Relaxed structures from a DFT study of AlCl3 adsorbed on Al-terminated Al3Ta(110) precovered with 7.2 Br per nm²

They can include metastable forms and reference structures, such as a clean host or a free molecule. Learned potentials proposed many of the starting structures, and made any amorphous part.

A slab (Al67Br10Cl3Ta18), relaxed in rev-vdW-DF2 with the first 48 atoms held:
98
Lattice="10.8783 0 0 -2.7196 12.8247 0 0 0 27.5" pbc="T T F"
Al 1.36 2.138 6
Al 4.079 2.138 6
Al 6.799 2.138 6
Al 9.518 2.138 6
Al -1.36 6.412 6
Al 1.36 6.412 6
Al 4.079 6.412 6
Al 6.799 6.412 6
Al -1.36 10.687 6
Al 1.36 10.687 6
Al 4.079 10.687 6
Al 6.799 10.687 6
Al 0 0 7.36
Ta 2.72 0 7.36
Al 5.439 0 7.36
Ta 8.159 0 7.36
Ta 0 4.275 7.36
Al 2.72 4.275 7.36
Ta 5.439 4.275 7.36
Al 8.159 4.275 7.36
Al 0 8.55 7.36
Ta 2.72 8.55 7.36
Al 5.439 8.55 7.36
Ta 8.159 8.55 7.36
Al 1.36 2.138 8.72
Al 4.079 2.138 8.72
Al 6.799 2.138 8.72
Al 9.518 2.138 8.72
Al -1.36 6.412 8.72
Al 1.36 6.412 8.72
Al 4.079 6.412 8.72
Al 6.799 6.412 8.72
Al -1.36 10.687 8.72
Al 1.36 10.687 8.72
Al 4.079 10.687 8.72
Al 6.799 10.687 8.72
Ta 0 0 10.079
Al 2.72 0 10.079
Ta 5.439 0 10.079
Al 8.159 0 10.079
Al 0 4.275 10.079
Ta 2.72 4.275 10.079
Al 5.439 4.275 10.079
Ta 8.159 4.275 10.079
Ta 0 8.55 10.079
Al 2.72 8.55 10.079
Ta 5.439 8.55 10.079
Al 8.159 8.55 10.079
Al 4.076 2.143 11.435
Al 6.811 2.134 11.408
Al 1.326 2.164 11.395
Al -1.327 6.424 11.429
Al 1.384 6.421 11.396
Al 4.099 6.408 11.447
Al 6.833 6.399 11.406
Al -1.352 10.69 11.405
Al 4.048 10.66 11.437
Al 6.775 10.668 11.432
Al 9.519 2.158 11.617
Al 1.365 10.678 11.597
Ta 5.476 4.281 12.712
Ta 2.76 8.49 12.741
Ta 8.191 8.537 12.71
Ta 2.696 0.025 12.809
Ta 0.046 4.37 12.76
Ta 5.405 12.794 12.784
Al 8.188 4.301 12.916
Al 0.021 8.543 12.878
Al 5.417 0.003 12.984
Al 10.846 0.017 12.969
Al 2.766 4.319 12.998
Al 5.464 8.489 12.967
Al 1.444 2.122 13.972
Al 6.795 2.195 14.065
Al 1.409 6.429 14.095
Al 6.792 6.397 14.111
Al -1.37 10.64 14.071
Al 6.881 10.597 14.137
Al 4.226 10.713 14.107
Al 4.109 2.248 14.153
Al 4.117 6.394 14.248
Al -1.354 6.48 14.259
Al 0.854 11.879 15.127
Al 8.954 0.782 15.192
Br 2.331 9.658 15.235
Br -0.204 3.199 15.327
Br 0.37 6.875 16.248
Br 5.661 9.974 16.189
Br 7.859 6.068 16.266
Br 7.402 2.366 16.438
Cl 3.551 2.892 16.518
Br -0.77 10.549 16.502
Br 4.098 6.46 16.594
Br 10.207 0.13 17.004
Br 2.282 12.502 17.098
Al 3.945 1.557 18.255
Cl 2.148 0.872 19.085
Cl 5.409 2.373 19.512

A slab (Al67Br10Cl3Ta18), relaxed in rev-vdW-DF2 with the first 48 atoms held:
98
Lattice="10.8783 0 0 -2.7196 12.8247 0 0 0 27.5" pbc="T T F"
Al 1.36 2.138 6
Al 4.079 2.138 6
Al 6.799 2.138 6
Al 9.518 2.138 6
Al -1.36 6.412 6
Al 1.36 6.412 6
Al 4.079 6.412 6
Al 6.799 6.412 6
Al -1.36 10.687 6
Al 1.36 10.687 6
Al 4.079 10.687 6
Al 6.799 10.687 6
Al 0 0 7.36
Ta 2.72 0 7.36
Al 5.439 0 7.36
Ta 8.159 0 7.36
Ta 0 4.275 7.36
Al 2.72 4.275 7.36
Ta 5.439 4.275 7.36
Al 8.159 4.275 7.36
Al 0 8.55 7.36
Ta 2.72 8.55 7.36
Al 5.439 8.55 7.36
Ta 8.159 8.55 7.36
Al 1.36 2.138 8.72
Al 4.079 2.138 8.72
Al 6.799 2.138 8.72
Al 9.518 2.138 8.72
Al -1.36 6.412 8.72
Al 1.36 6.412 8.72
Al 4.079 6.412 8.72
Al 6.799 6.412 8.72
Al -1.36 10.687 8.72
Al 1.36 10.687 8.72
Al 4.079 10.687 8.72
Al 6.799 10.687 8.72
Ta 0 0 10.079
Al 2.72 0 10.079
Ta 5.439 0 10.079
Al 8.159 0 10.079
Al 0 4.275 10.079
Ta 2.72 4.275 10.079
Al 5.439 4.275 10.079
Ta 8.159 4.275 10.079
Ta 0 8.55 10.079
Al 2.72 8.55 10.079
Ta 5.439 8.55 10.079
Al 8.159 8.55 10.079
Al 1.332 2.128 11.416
Al 4.048 2.142 11.402
Al 6.766 2.123 11.4
Al 9.51 2.119 11.412
Al -1.348 6.398 11.419
Al 4.094 6.409 11.423
Al -1.368 10.71 11.401
Al 1.367 10.713 11.407
Al 4.09 10.698 11.423
Al 6.802 10.697 11.433
Al 1.37 6.403 11.561
Al 6.8 6.4 11.566
Ta -0.055 4.221 12.726
Ta 5.375 4.232 12.729
Ta 8.168 8.569 12.75
Ta 2.743 8.585 12.789
Ta 2.722 0.048 12.855
Al 5.448 0.013 12.932
Al 8.13 4.226 12.908
Al 2.686 4.261 12.853
Al 0.007 8.505 12.917
Al 5.447 8.524 12.917
Ta 5.447 12.808 12.932
Al 0.021 0.009 12.958
Al 1.353 10.645 14.043
Al 9.509 2.149 14.097
Al 4.085 2.199 14.073
Al 6.744 2.17 14.1
Al 3.863 6.425 14.095
Al 9.325 6.424 14.076
Al -1.368 10.58 14.072
Al 4.04 10.637 14.138
Al 1.346 2.207 14.209
Al 6.829 10.675 14.159
Br 5.904 5.431 15.122
Br 0.488 5.453 15.105
Al 1.806 7.897 15.197
Al 7.25 7.861 15.152
Br 0.578 12.367 15.629
Al 7.858 0.036 15.816
Br 3.099 2.884 16.196
Br 8.419 11.125 16.159
Br -0.255 2.064 16.278
Cl 3.549 11.241 16.342
Cl 6.714 2.017 16.412
Br 8.649 6.518 16.64
Br 3.18 6.545 16.669
Br 5.841 8.854 16.704
Br 0.505 8.98 16.786
Cl 6.03 12.613 17.764

A slab (Al67Br10Cl3Ta18), relaxed in rev-vdW-DF2 with the first 48 atoms held:
98
Lattice="10.8783 0 0 -2.7196 12.8247 0 0 0 27.5" pbc="T T F"
Al 1.36 2.138 6
Al 4.079 2.138 6
Al 6.799 2.138 6
Al 9.518 2.138 6
Al -1.36 6.412 6
Al 1.36 6.412 6
Al 4.079 6.412 6
Al 6.799 6.412 6
Al -1.36 10.687 6
Al 1.36 10.687 6
Al 4.079 10.687 6
Al 6.799 10.687 6
Al 0 0 7.36
Ta 2.72 0 7.36
Al 5.439 0 7.36
Ta 8.159 0 7.36
Ta 0 4.275 7.36
Al 2.72 4.275 7.36
Ta 5.439 4.275 7.36
Al 8.159 4.275 7.36
Al 0 8.55 7.36
Ta 2.72 8.55 7.36
Al 5.439 8.55 7.36
Ta 8.159 8.55 7.36
Al 1.36 2.138 8.72
Al 4.079 2.138 8.72
Al 6.799 2.138 8.72
Al 9.518 2.138 8.72
Al -1.36 6.412 8.72
Al 1.36 6.412 8.72
Al 4.079 6.412 8.72
Al 6.799 6.412 8.72
Al -1.36 10.687 8.72
Al 1.36 10.687 8.72
Al 4.079 10.687 8.72
Al 6.799 10.687 8.72
Ta 0 0 10.079
Al 2.72 0 10.079
Ta 5.439 0 10.079
Al 8.159 0 10.079
Al 0 4.275 10.079
Ta 2.72 4.275 10.079
Al 5.439 4.275 10.079
Ta 8.159 4.275 10.079
Ta 0 8.55 10.079
Al 2.72 8.55 10.079
Ta 5.439 8.55 10.079
Al 8.159 8.55 10.079
Al 4.071 2.146 11.435
Al 6.813 2.139 11.407
Al 1.325 2.16 11.394
Al -1.334 6.42 11.389
Al 1.392 6.417 11.427
Al 4.105 6.415 11.406
Al 6.825 6.405 11.438
Al -1.346 10.682 11.408
Al 4.05 10.663 11.435
Al 6.78 10.671 11.427
Al 9.522 2.156 11.615
Al 1.365 10.671 11.601
Ta 5.468 4.287 12.711
Ta 2.774 8.484 12.747
Ta 8.186 8.532 12.714
Ta 2.698 0.021 12.814
Ta 0.043 4.363 12.751
Ta 5.411 12.801 12.779
Al 8.173 4.296 12.91
Al 0.027 8.525 12.913
Al 5.474 8.506 12.935
Al 5.418 0.006 12.986
Al 10.851 0.021 12.966
Al 2.754 4.308 12.989
Al 1.449 2.12 13.973
Al 6.794 2.186 14.068
Al 4.111 2.251 14.15
Al -1.333 6.448 14.091
Al 4.086 6.395 14.106
Al -1.377 10.644 14.073
Al 6.88 10.617 14.132
Al 4.219 10.728 14.105
Al 1.385 6.405 14.21
Al 6.815 6.402 14.28
Al 0.847 11.872 15.133
Al 9.006 0.837 15.169
Br -0.218 3.203 15.297
Br 2.346 9.659 15.25
Br 5.642 10.128 16.209
Br 8.539 6.078 16.262
Br 5.078 6.558 16.3
Br 7.415 2.395 16.433
Cl 3.587 2.99 16.513
Br -0.752 10.473 16.493
Br 1.326 6.46 16.563
Br 10.285 0.181 16.97
Br 2.249 12.548 17.1
Al 3.951 1.641 18.244
Cl 2.153 0.99 19.095
Cl 5.444 2.421 19.491

A slab (Al67Br10Cl3Ta18), relaxed in rev-vdW-DF2 with the first 48 atoms held:
98
Lattice="10.8783 0 0 -2.7196 12.8247 0 0 0 27.5" pbc="T T F"
Al 1.36 2.138 6
Al 4.079 2.138 6
Al 6.799 2.138 6
Al 9.518 2.138 6
Al -1.36 6.412 6
Al 1.36 6.412 6
Al 4.079 6.412 6
Al 6.799 6.412 6
Al -1.36 10.687 6
Al 1.36 10.687 6
Al 4.079 10.687 6
Al 6.799 10.687 6
Al 0 0 7.36
Ta 2.72 0 7.36
Al 5.439 0 7.36
Ta 8.159 0 7.36
Ta 0 4.275 7.36
Al 2.72 4.275 7.36
Ta 5.439 4.275 7.36
Al 8.159 4.275 7.36
Al 0 8.55 7.36
Ta 2.72 8.55 7.36
Al 5.439 8.55 7.36
Ta 8.159 8.55 7.36
Al 1.36 2.138 8.72
Al 4.079 2.138 8.72
Al 6.799 2.138 8.72
Al 9.518 2.138 8.72
Al -1.36 6.412 8.72
Al 1.36 6.412 8.72
Al 4.079 6.412 8.72
Al 6.799 6.412 8.72
Al -1.36 10.687 8.72
Al 1.36 10.687 8.72
Al 4.079 10.687 8.72
Al 6.799 10.687 8.72
Ta 0 0 10.079
Al 2.72 0 10.079
Ta 5.439 0 10.079
Al 8.159 0 10.079
Al 0 4.275 10.079
Ta 2.72 4.275 10.079
Al 5.439 4.275 10.079
Ta 8.159 4.275 10.079
Ta 0 8.55 10.079
Al 2.72 8.55 10.079
Ta 5.439 8.55 10.079
Al 8.159 8.55 10.079
Al 4.065 2.162 11.432
Al 6.811 2.157 11.425
Al 1.367 6.387 11.422
Al 4.086 6.405 11.396
Al 9.512 6.417 11.414
Al -1.345 10.693 11.412
Al 6.787 10.697 11.411
Al 1.348 2.145 11.454
Al 9.531 2.143 11.453
Al 6.796 6.435 11.453
Al 1.363 10.65 11.589
Al 4.075 10.659 11.579
Ta -0.005 4.274 12.745
Ta 5.448 4.308 12.719
Ta 2.725 8.429 12.698
Ta 8.156 8.583 12.734
Ta 2.726 0.041 12.764
Ta 8.156 0.04 12.761
Al 5.441 0.003 12.884
Al 5.443 8.559 12.936
Al 0.001 0.05 12.974
Al 2.715 4.301 12.971
Al 8.161 4.293 12.952
Al -0.002 8.562 12.971
Al 4.109 2.184 14.137
Al 6.782 2.187 14.125
Al -1.323 6.415 14.098
Al 4.074 6.409 14.098
Al -1.361 10.718 14.088
Al 6.791 10.715 14.086
Al 1.356 6.429 14.177
Al 1.395 2.168 14.255
Al 9.498 2.174 14.264
Al 6.805 6.419 14.303
Br 2.738 9.839 14.998
Al 1.025 11.874 15.027
Al 4.423 11.898 15.034
Br 0.035 1.454 16.237
Br 7.644 2.731 16.31
Br 3.291 2.829 16.302
Br 8.543 6.282 16.276
Br 5.102 6.824 16.259
Br -0.559 10.656 16.487
Br 6.031 10.727 16.511
Br 1.374 6.038 16.627
Br 2.713 12.687 16.721
Cl 2.777 9.076 18.416
Al 1.492 7.427 18.781
Cl -0.539 7.947 19.077
Cl 2.286 5.901 19.999

A slab (Al67Br10Cl3Ta18), relaxed in rev-vdW-DF2 with the first 48 atoms held:
98
Lattice="10.8783 0 0 -2.7196 12.8247 0 0 0 27.5" pbc="T T F"
Al 1.36 2.138 6
Al 4.079 2.138 6
Al 6.799 2.138 6
Al 9.518 2.138 6
Al -1.36 6.412 6
Al 1.36 6.412 6
Al 4.079 6.412 6
Al 6.799 6.412 6
Al -1.36 10.687 6
Al 1.36 10.687 6
Al 4.079 10.687 6
Al 6.799 10.687 6
Al 0 0 7.36
Ta 2.72 0 7.36
Al 5.439 0 7.36
Ta 8.159 0 7.36
Ta 0 4.275 7.36
Al 2.72 4.275 7.36
Ta 5.439 4.275 7.36
Al 8.159 4.275 7.36
Al 0 8.55 7.36
Ta 2.72 8.55 7.36
Al 5.439 8.55 7.36
Ta 8.159 8.55 7.36
Al 1.36 2.138 8.72
Al 4.079 2.138 8.72
Al 6.799 2.138 8.72
Al 9.518 2.138 8.72
Al -1.36 6.412 8.72
Al 1.36 6.412 8.72
Al 4.079 6.412 8.72
Al 6.799 6.412 8.72
Al -1.36 10.687 8.72
Al 1.36 10.687 8.72
Al 4.079 10.687 8.72
Al 6.799 10.687 8.72
Ta 0 0 10.079
Al 2.72 0 10.079
Ta 5.439 0 10.079
Al 8.159 0 10.079
Al 0 4.275 10.079
Ta 2.72 4.275 10.079
Al 5.439 4.275 10.079
Ta 8.159 4.275 10.079
Ta 0 8.55 10.079
Al 2.72 8.55 10.079
Ta 5.439 8.55 10.079
Al 8.159 8.55 10.079
Al 4.07 2.155 11.423
Al 6.814 2.158 11.429
Al -1.355 6.425 11.447
Al 1.37 6.386 11.408
Al 4.079 6.399 11.434
Al 6.787 6.439 11.415
Al -1.352 10.7 11.407
Al 6.79 10.701 11.409
Al 1.347 2.143 11.466
Al 9.53 2.145 11.47
Al 1.356 10.642 11.59
Al 4.079 10.651 11.575
Ta 2.727 0.041 12.749
Ta 5.441 4.3 12.714
Ta 2.726 8.427 12.702
Ta 8.155 8.591 12.73
Ta 8.155 0.033 12.755
Ta -0.004 4.269 12.762
Al 2.72 4.296 12.934
Al 5.434 8.556 12.945
Al 2.724 12.815 12.874
Al 0 0.037 12.969
Al 8.162 4.299 12.991
Al -0.002 8.543 12.968
Al 4.11 2.187 14.115
Al 6.776 2.191 14.124
Al 1.311 6.394 14.112
Al 6.844 6.417 14.108
Al -1.341 10.714 14.084
Al 6.799 10.701 14.08
Al 9.514 6.401 14.203
Al 1.377 2.171 14.293
Al 9.483 2.172 14.295
Al 4.102 6.409 14.283
Br 2.711 9.847 15.024
Al 1.021 11.932 15.028
Al 4.432 11.895 15.02
Br -0.031 1.182 16.16
Br 7.762 2.904 16.243
Br 3.13 2.685 16.281
Br 2.406 6.197 16.258
Br 5.83 6.782 16.265
Br 6.012 10.704 16.506
Br -0.558 10.807 16.533
Br -1.309 7.175 16.565
Br 2.762 12.75 16.706
Cl 0.045 4.109 18.103
Al -1.083 5.805 18.692
Cl 7.781 5.399 19.192
Cl -0.063 7.241 19.858

A slab (Al66Br10Ta18), relaxed in rev-vdW-DF2 with the first 48 atoms held:
94
Lattice="10.8783 0 0 -2.7196 12.8247 0 0 0 27.5" pbc="T T F"
Al 1.36 2.138 6
Al 4.079 2.138 6
Al 6.799 2.138 6
Al 9.518 2.138 6
Al -1.36 6.412 6
Al 1.36 6.412 6
Al 4.079 6.412 6
Al 6.799 6.412 6
Al -1.36 10.687 6
Al 1.36 10.687 6
Al 4.079 10.687 6
Al 6.799 10.687 6
Al 0 0 7.36
Ta 2.72 0 7.36
Al 5.439 0 7.36
Ta 8.159 0 7.36
Ta 0 4.275 7.36
Al 2.72 4.275 7.36
Ta 5.439 4.275 7.36
Al 8.159 4.275 7.36
Al 0 8.55 7.36
Ta 2.72 8.55 7.36
Al 5.439 8.55 7.36
Ta 8.159 8.55 7.36
Al 1.36 2.138 8.72
Al 4.079 2.138 8.72
Al 6.799 2.138 8.72
Al 9.518 2.138 8.72
Al -1.36 6.412 8.72
Al 1.36 6.412 8.72
Al 4.079 6.412 8.72
Al 6.799 6.412 8.72
Al -1.36 10.687 8.72
Al 1.36 10.687 8.72
Al 4.079 10.687 8.72
Al 6.799 10.687 8.72
Ta 0 0 10.079
Al 2.72 0 10.079
Ta 5.439 0 10.079
Al 8.159 0 10.079
Al 0 4.275 10.079
Ta 2.72 4.275 10.079
Al 5.439 4.275 10.079
Ta 8.159 4.275 10.079
Ta 0 8.55 10.079
Al 2.72 8.55 10.079
Ta 5.439 8.55 10.079
Al 8.159 8.55 10.079
Al 4.076 2.14 11.43
Al 6.812 2.13 11.408
Al 1.325 2.169 11.401
Al -1.323 6.423 11.43
Al 1.389 6.423 11.404
Al 6.833 6.396 11.411
Al -1.355 10.686 11.395
Al 4.049 10.66 11.442
Al 6.775 10.668 11.435
Al 4.097 6.406 11.455
Al 9.518 2.163 11.616
Al 1.358 10.675 11.584
Ta 2.674 0.016 12.736
Ta 5.478 4.264 12.737
Ta 8.195 8.531 12.71
Ta 0.052 4.376 12.766
Ta 2.764 8.503 12.762
Ta 5.41 12.794 12.792
Al 8.193 4.301 12.926
Al 0.027 8.539 12.883
Al 2.683 12.808 12.95
Al 10.846 0.025 12.96
Al 2.769 4.32 13.026
Al 5.466 8.487 12.979
Al 1.472 2.116 13.979
Al -1.346 10.644 14.049
Al 4.117 2.17 14.133
Al 6.816 2.171 14.071
Al 1.418 6.448 14.114
Al 6.798 6.402 14.12
Al 6.903 10.585 14.14
Al 4.251 10.723 14.119
Al 4.117 6.388 14.26
Al -1.358 6.484 14.262
Al 0.726 12.08 15.139
Al 8.978 0.759 15.204
Br -0.17 3.207 15.332
Br 2.337 9.834 15.294
Br 0.316 6.91 16.243
Br 5.712 9.94 16.203
Br 7.807 6.066 16.293
Br 7.438 2.323 16.461
Br -0.734 10.578 16.502
Br 3.972 6.134 16.594
Br 4.186 0.863 16.716
Br 10.283 0.142 17.008
